karrooite (MgTi2O5) in Cmcm, (023) surface / r2SCAN+rVV10 / surface energy 1.03 J/m2